[r2SCAN] orthorhombic SnAs3 [Pmm2]: As 4p-band center vs. EF (occupied states) = -3.63 eV
[r2SCAN] orthorhombic TiV14Cr [Cmmm]: avg. Bader vol. (Ti) = 11.3 Å^3, avg. Bader vol. (V) = 13.5 Å^3, avg. Bader vol. (Cr) = 15.8 Å^3
[r2SCAN+rVV10] hexagonal SrPtSb [P63/mmc]: Pt–Sb nearest-neighbor distance = 2.60 Å, Sr–Pt nearest-neighbor distance = 3.46 Å
[r2SCAN] orthorhombic PuOsB4 [Cmmm]: formation enthalpy = -0.57 eV per atom
[r2SCAN] orthorhombic Au3GaSi [Cmcm]: absorptive part of the interband relative permittivity at 0.5 eV = 34, absorptive part of the interband relative permittivity at 0.75 eV = 27, absorptive part of the interband relative permittivity at 1 eV = 19, absorptive part of the interband relative permittivity at 1.25 eV = 22, absorptive part of the interband relative permittivity at 1.5 eV = 17, absorptive part of the interband relative permittivity at 2 eV = 13
[r2SCAN+rVV10] orthorhombic C5H11NO [Fdd2]: energy above hull (E_hull) = 107 meV/atom, cohesion energy = 4.26 eV per atom, calculated density = 1.21 g cm⁻³
[r2SCAN + SOC] rhombohedral Na2TlInF6 [R3]: spin-orbit-induced spin splitting in the valence band = 3 meV, energy separation of the spin-split conduction bands = 4 meV, coefficient α of the linear-in-k spin splitting in the conduction band = 0.14 eV Å
[r2SCAN] monoclinic AgPdS4 [P2/c]: absorptive part of the interband relative permittivity at 3 eV = 6.0, absorptive part of the interband relative permittivity at 5 eV = 5.4
[r2SCAN] rhombohedral Y4GeS3 [R-3m]: shear modulus = 52.7 GPa, tensile modulus = 131 GPa, Poisson's coefficient ν = 0.24, calculated density = 4.86 g cm⁻³, B = 84.5 GPa, elastic anisotropy index Aᵁ = 0.79
[r2SCAN] Na2CdTiO4 [I-4]: basal-plane hole effective mass = 4.3 m0, hole effective mass along c = 6.9 m0
[r2SCAN] MgAuGa [P-62m]: CIELAB lightness = 84, CIELAB a* (+ red, − green) = 2, color parameter b* = 1, chroma C* = 3
[HSE06] tetragonal BaRhAuSb2 [P4/nmm]: calculated energy gap = 0.00 eV